compound, system, theory, remark, "Ir 4f7/2 core-level binding energy (CLBE, Fermi-level reference, aligned to one measured peak) [eV]", binding energy offset of the iridium 4f7/2 photoemission peak from the substrate's own peak [eV], initial-state contribution to the substrate-referenced iridium 4f7/2 binding-energy shift [eV], final-state contribution to the Ir 4f7/2 core-level shift relative to the substrate peak [eV]
(111) surface of iridium with 25% of its fcc hollows occupied by oxygen in a 2×2 superstructure, "surface Ir atom (bonded to 9 Ir, and to Cl of the adsorbate; 1.2 Å below the adsorbate-free surface's top heavy atom) beside reacted AlMeCl2 (split into AlCl2 (on Ir and O) and CH3 (on O)), adsorption density 0.98 nm⁻²", r²SCAN ΔSCF on r²SCAN+rVV10 geometries, "its lab check passed, but had no case like this; other products may be lower", 60.44, -0.37, -0.41, 0.04